PBE+D3 gives N_C in lithium carbide (LiC6) (space group Cmmm) (1 in 24) a density of states within about 0.4 eV of the Fermi level of 0.155 states/eV per atom.
DFT-LDA gives SnHfSiO6 (space group P2) a volume of 19.6 Å³/atom.
DFT (PBEsol) gives a (0001)-oriented surface of intermetallic ThCd3 (space group P63/mmc) (4.9 Å film) a surface energy of 1.03 J/m2.
MACE-MPA-0 (machine-learned potential) predicts that NbWS4 (space group Cm) (remark: doubtful: it includes the strain energy of another functional's geometry) has a formation energy of -0.89 eV/atom.
DFT (PBE) gives ordered Ge0.375Si0.625 (space group Cm) a lattice constant a of 9.614 Å, a lattice constant b of 3.931 Å, a lattice constant c of 9.667 Å, a density of 3.258 g/cm³, a mean distance to the nearest neighbour of 2.396 Å and a β of the conventional cell of 90.01 °.
DFT (PBEsol) predicts that SnGe2SiO8 (space group P-1) has a formation energy of -1.98 eV/atom.
DFT-LDA predicts that V_N× (site 1 of 2) in hafnium tungsten nitride (HfWN) (space group P31m) (27-atom cell) has a density of states within about 0.4 eV of the Fermi level of 0.418 states/eV per atom.
DFT (PBE) gives LiMgPdSn-type RuFeCoSi a density of states within about 0.2 eV of the Fermi level of 0.527 states/eV per atom, a mean Fermi velocity of 3.068 10⁵ m/s, a spin polarisation near the Fermi level of -39.86 % and a largest spin moment on one atom of 2.736 μB.